| compound | symmetry | theory | result |
|---|---|---|---|
| MoNi2Ru | P4/mmm | MACE-MPA-0 (machine-learned potential) | K0 240 GPa |
| In3Sn | Pm-3m | HSE06 | volume per atom 27 Å³ per atom |